DFT results

- Ca₃Mn₂Ir₂O₁₂ [P1, no. 1]: r²SCAN+U calculated SOC-corrected band gap 0.00 eV
- Ca2PtIn3 [P63/mmc]: DFT-r2SCAN calculated SOC-corrected band gap 0.00 eV
- PdTe₂Se₄ [Cmmm, no. 65]: DFT-HSE06 calculated SOC-corrected band gap 0.00 eV
- YMg₂Pt₃ [P4/mmm, no. 123]: DFT-r2SCAN calculated SOC-corrected band gap 0.00 eV